Calculations on a carbon-on-nitrogen substitution (CN) (site 2 of 3) in B4N3As (#156) (doped with 16.7% carbon) with GFN1-xTB (tight binding) yield a density of states within about 0.4 eV of the Fermi level of 0.041 states/eV per atom.

Calculations on neutral oxygen in an interstitial position (O(i)) in rock-salt ZrN (#225) (32-atom simulation cell) with PBE yield a density of states within about 0.4 eV of the Fermi level of 0.331 states/eV per atom.

With PBEsol, we obtain for a hafnium-on-titanium substitution (HfTi) (6-fold site) in Ti3Nb3Al2C4 (#164) (doped with 11.1% hafnium) a density of states within about 0.4 eV of the Fermi level of 0.321 states/eV per atom.

With PBE, we obtain for a zinc-on-gold substitution (ZnAu) (site 1 of 2) in Au3Cu (#123) (biaxial ε∥ = +1.5% on (001), doping level 1/24) a density of states within about 0.4 eV of the Fermi level of 0.294 states/eV per atom.

Calculations on VNbO4 (Imm2) with r2SCAN yield a density of states within about 0.4 eV of the Fermi level of 0.095 states/eV per atom, a spin polarisation near the Fermi level of 83.88 % and a largest spin moment on one atom of 1.276 μB.

With vdW-DF2, we obtain for an antimony-on-sulfur substitution (SbS) in 1T-TiS2 (biaxial ε∥ = +1.5% on (0001), doping level 1/18) a density of states within about 0.4 eV of the Fermi level of 0.378 states/eV per atom.

With r2SCAN, we obtain for a neutral nitrogen-on-carbon antisite (NC) in Nb2CN (#44) (32-atom simulation cell) a density of states within about 0.4 eV of the Fermi level of 0.462 states/eV per atom.

Calculations on rock-salt HfN (Fm-3m) with rev-vdW-DF2 yield a density of states within about 0.4 eV of the Fermi level of 0.304 states/eV per atom.

Calculations on a neutral bismuth vacancy defect (VBi) in La4BiSb (#107) (30-atom simulation cell) with PBE yield a density of states within about 0.4 eV of the Fermi level of 1.352 states/eV per atom.

Calculations on Zr3Cu3PdSi2 (#189) with PBE yield a density of states within about 0.4 eV of the Fermi level of 0.493 states/eV per atom.

Calculations on a neutral lutetium-on-indium antisite (LuIn) in LuAu2In (#225) (32-atom simulation cell) with LAK yield a density of states within about 0.4 eV of the Fermi level of 0.364 states/eV per atom.

Calculations on In (I4/mmm) with r2SCAN yield a density of states within about 0.4 eV of the Fermi level of 0.410 states/eV per atom.